Formula & Case & Functional & Remark & net number of Mo atoms deposited per unit area per cycle at 400 °C [atoms/nm²] & net number of Si atoms deposited per unit area per cycle at 400 °C [atoms/nm²] \\
\hline
thermal ALD, film: Mo₅Si₃, starting surface: Mo₅Si₃(110), Si-terminated, pulse sequence: MoCl₄, Si₃H₈ & doses: 10 Pa for 2 s then 100 Pa for 10 s, with 5 s purges & a mean-field microkinetic model on RPBE//rev-vdW-DF2 (worse than guessing on published processes) & this model missed its lab check; some by-products' volatility is assumed; self-limited growth, off the film's composition; the amount may depend on the film's assumed reach & 3.1 & 6.2 \\